First-principles data

According to DFT (PBEsol), tetragonal Mg₂ZrPt₃ (P4/mmm) has an enthalpy of formation of -0.87 eV per atom.
According to PBEsol+D3(BJ), rhombohedral CaMgBiCl (R3̄m) has an enthalpy of formation of -1.37 eV per atom.
At the HSE06+D3(BJ) level, trigonal TiSnPtS₆ (P3m1) shows an enthalpy of formation of -0.89 eV per atom.
At the vdW-DF2 level, monoclinic KNaLi₂Be₄P₄ (C2/m) shows an enthalpy of formation of -0.63 eV per atom.
According to MACE-MPA-0 (machine-learned potential), rhombohedral Cs₂MgC₂O₆ (R3̄m) has an enthalpy of formation of -2.00 eV per atom.
According to DFT (r2SCAN), Mg2CuSi2 (P4/mbm) has an enthalpy of formation of -0.03 eV per atom.
At the DFT (r2SCAN) level, LaPtAl3 (I4mm) shows an enthalpy of formation of -0.93 eV per atom.
At the MACE-MPA-0 (machine-learned potential) level, monoclinic BaAu₂SnO₂Se₂ (C2) (remark: doubtful: it relaxed to a cell whose proportions differ from the given one's by over 8%) shows an enthalpy of formation of -0.99 eV per atom.